Simulation summary

TiTaPt2AlCu3 [Pmm2], -1% biaxial strain in the (001) plane / r²SCAN / mean density of states in a window of roughly ±0.2 eV centred on EF: 0.590 states/eV per atom / strain energy: 1.383 meV/atom / mean in-plane stress σ∥ (positive = tensile): -1.397 GPa
Sc5FeAg4 intermetallic [P4/mmm] / SCAN / mean density of states in a window of roughly ±0.2 eV centred on EF: 0.659 states/eV per atom